rhombohedral Mg2ScCr3S8 (No. 166), (01-12) face, terminated by a half-occupied layer of Mg over 2 S, from the bulk band edges
functional: r2SCAN
VBM depth below vacuum: 5.85 eV

monoclinic SrTi2O5 (No. 5), (001) face, terminated by a half-occupied layer of Sr over O, from the bulk band edges
functional: HSE06
VBM depth below vacuum: 5.42 eV

triclinic ordered Hf0.75Zr0.25O2 (No. 1), (10-1) face, terminated by 2 O over O and Zr, from the bulk band edges
functional: r2SCAN
VBM depth below vacuum: 6.26 eV

Mg2TeSe (Cm), (010) surface, ending in Mg2TeSe over Mg2TeSe, from the bulk band edges
functional: r2SCAN+rVV10
VBM depth below vacuum: 6.03 eV

monoclinic Li2BeSiO4 (No. 7), (011) face, terminated by a half-occupied layer of Li over LiO, from the bulk band edges
functional: r2SCAN
VBM depth below vacuum: 6.51 eV

orthorhombic Cd2ZnSe3 (No. 44), (010) face, terminated by CdSe over ZnSe, from the bulk band edges
functional: HSE06
VBM depth below vacuum: 6.25 eV

orthorhombic Sr5Al2As6 (No. 55), (041) face, terminated by Al over As, from the bulk band edges
functional: HSE06
VBM depth below vacuum: 3.77 eV

high-temperature Ru2Ge3, (102) face, terminated by a half-occupied layer of Ge over Ge and Ge, from the bulk band edges
functional: r2SCAN
VBM depth below vacuum: 4.38 eV

hexagonal BaAl(BO3)F2 (No. 190), (0001) face, terminated by F over Ba, from the bulk band edges
functional: HSE06
VBM depth below vacuum: 7.26 eV

tetragonal AgCu2PSe4 (No. 121), (110) face, terminated by Se over 2 Cu, from the bulk band edges
functional: r2SCAN
VBM depth below vacuum: 5.68 eV

2H-GaAs, (11-20) face, terminated by GaAs over GaAs, from the bulk band edges
functional: r2SCAN
VBM depth below vacuum: 4.97 eV
observed: GaAs (F-43m): ionisation energy = 5.5 eV (sum of gap and electron affinity)

SrCoF5 (C2/c), (110) surface, ending in F over F and Sr, from the bulk band edges
functional: HSE06
VBM depth below vacuum: 9.73 eV

monoclinic AgTiO(AsO4) (No. 15), (110) face, terminated by O over AgOAs, from the bulk band edges
functional: HSE06
VBM depth below vacuum: 7.67 eV

InAlCl4 (Pnma), (100) surface, ending in Cl over AlCl2 and In, from the bulk band edges
functional: HSE06
VBM depth below vacuum: 7.64 eV

orthorhombic Li3RhH6 (No. 62), (001) face, terminated by H over Li, 2 H and Rh, from the bulk band edges
functional: HSE06
VBM depth below vacuum: 6.25 eV

Cu2InGaTe4 (I-42m), (101) surface, ending in Te over Cu, from the bulk band edges
functional: r2SCAN+rVV10
VBM depth below vacuum: 5.36 eV

Mg3Se2S (Cc), (010) surface, ending in Mg2Se2 over Mg2SeS, from the bulk band edges
functional: r2SCAN+rVV10
VBM depth below vacuum: 6.62 eV

trigonal BaMg2FeH8 (No. 164), (0001) face, terminated by H over Ba, from the bulk band edges
functional: HSE06
VBM depth below vacuum: 5.16 eV

monoclinic ordered Ga0.75Al0.25N (No. 8), (11-1) face, terminated by Ga2N2 over GaAlN2, from the bulk band edges
functional: r2SCAN
VBM depth below vacuum: 6.03 eV

orthorhombic CaO2 (No. 33), (110) face, terminated by O over O and CaO, from the bulk band edges
functional: HSE06
VBM depth below vacuum: 6.03 eV

NASICON-type BaTi4(PO4)6, (10-14) face, terminated by Ti2O4 over O, from the bulk band edges
functional: HSE06
VBM depth below vacuum: 8.74 eV

monoclinic Cu2Al2Te3S (No. 5), (11-1) face, terminated by CuAlTeS over Al, from the bulk band edges
functional: HSE06
VBM depth below vacuum: 5.54 eV

monoclinic C4H8CuN4O8 (No. 15), (11-1) face, terminated by O (out of HO3) over N, H, O, HO2 (out of HO3) and H, from the bulk band edges
functional: r2SCAN+rVV10
VBM depth below vacuum: 6.81 eV

ScF3 (Pm-3m), (110) surface, ending in half a plane of F over ScF, from the bulk band edges
functional: r2SCAN
VBM depth below vacuum: 11.79 eV

trigonal Rb3Sb2Br9 (No. 164), (10-11) face, terminated by a half-occupied layer of Br over RbBr, from the bulk band edges
functional: r2SCAN+rVV10
VBM depth below vacuum: 5.57 eV

monoclinic Pb2(SO4)F2 (No. 15), (001) face, terminated by Pb over O, from the bulk band edges
functional: HSE06
VBM depth below vacuum: 6.36 eV

tetragonal Zn2TiO4, (110) face, terminated by a half-occupied layer of Zn over O, from the bulk band edges
functional: HSE06
VBM depth below vacuum: 7.26 eV

tetragonal LaCu2O4 (No. 88), (211) face, terminated by O over LaO, from the bulk band edges
functional: HSE06
VBM depth below vacuum: 6.15 eV

monoclinic Li2Mn(SO4)2, (100) face, terminated by O (out of SO) over S (out of SO) and O, from the bulk band edges
functional: r2SCAN+U
VBM depth below vacuum: 8.91 eV

monoclinic Sb2O5 (No. 15), (20-1) face, terminated by O (out of 3 O) over a half-occupied layer of Sb, O, 2 O (out of 3 O) and O, from the bulk band edges
functional: HSE06
remark: The electron affinity lies outside the usual range, so it may be wrong
VBM depth below vacuum: 11.48 eV

tetragonal Cd2GeSiP4 (No. 82), (001) face, terminated by a half-occupied layer of CdGe over 2 P, from the bulk band edges
functional: r2SCAN
VBM depth below vacuum: 4.81 eV

trigonal Sb2Te3 (No. 164), (0001) face, terminated by Te over Sb, from the bulk band edges
functional: HSE06
VBM depth below vacuum: 4.75 eV